DFT results

The (100) surface of HgZn<sub>2</sub>S<sub>3</sub> (space group Imm2) (3.9 Å film) was studied in HSE06, where its surface energy equals 0.26 J m-2.
The (100) surface of SrCaTe<sub>4</sub> (space group P4/nbm) (3.4 Å film) was studied in PBEsol, where its surface energy equals 0.54 J m-2.
The (010) surface of V<sub>5</sub>Si (space group Cmmm) (12.2 Å film) was studied in MACE-MPA-0 (machine-learned potential), where its surface energy equals 2.86 J m-2.
The (11-20) surface of YInSe<sub>2</sub> (space group R3m) (6.1 Å film) was studied in r2SCAN, where its surface energy equals 0.58 J m-2.
Within r2SCAN, the (010) surface of Ag3SF2 (space group Immm) (4.9 Å film) is found to have a surface energy of 0.42 J m-2.
The (110) surface of Rh<sub>4</sub>PtGa<sub>5</sub> (space group P4/mmm) (6.2 Å film) was studied in GAM (remark: doubtful: it includes the strain energy of another functional's geometry), where its surface energy equals 1.48 J m-2.
Within HSE06, the (11-20) surface of HfZrB<sub>4</sub> (space group P6/mmm) (4.7 Å film) (remark: doubtful: it includes the strain energy of another functional's geometry) is found to have a surface energy of 3.71 J m-2.
Within PBEsol, the (11-20) surface of V4GaGeC2 (space group P-6m2) (7.3 Å film) is found to have a surface energy of 2.87 J m-2.
Within PBEsol, the (11-20) surface of KScSe<sub>2</sub> (space group R3m) (13.8 Å film) is found to have a surface energy of 0.53 J m-2.
Within r2SCAN, the (001) surface of RbK2H2F (space group I4/mmm) (8.4 Å film) is found to have a surface energy of 0.17 J m-2.
The (11-20) surface of AuIn<sub>2</sub>Sn<sub>2</sub>Sb (space group R-3m) (5.4 Å film) was studied in r2SCAN, where its surface energy equals 0.30 J m-2.
The (110) surface of MnFeAs (space group F-43m) (7.7 Å film) was studied in PET-OMat-S (machine-learned potential), where its surface energy equals 1.50 J m-2.